DFT results

Tl2CeAg2Se4 [C2/m] by r²SCAN+rVV10 => thallium 6s occupation number per atom 1.9, normalized first moment of the occupied Tl 6s projected density of states about the VBM -4.53 eV, thallium 6p occupation number per atom 1.0, silver 4d occupation number per atom 9.8, normalized first moment of the occupied Ag 4d projected density of states about the VBM -3.82 eV, cerium 5d occupation number per atom 2.2